DFT results

Crystal	System	Functional	Remark	Reaction barrier measured from the adsorbed initial state [eV]	E_TS (relative to separated reactants) [eV]	Activation energy of the reverse reaction starting from the adsorbed products [eV]
α-quartz SiO2(10-10) with 7.6 × 10¹⁴ vicinal silanols cm⁻²	etch step (*O)SiF3 + HF(g) → *OH + SiF4(g) (HF breaking the last Si-O back bond; once the site has reacted with 2 HF), 1.31 nm² cell	r²SCAN+rVV10	this method missed its lab check on barriers	1.27	0.60	1.17